Computed values

iron tantalum vanadium oxide (FeTaV2O8) [P1, no. 1] | r2SCAN+U | highest magnetic moment on any atom: 3.97 μ_B | magnetization: 0.00 T | energy by which FM order is favored over the best competing order: -39 meV per magnetic atom
Pr2O2Te [I4/mmm] | DFT-PBE | formation energy: -2.81 eV/atom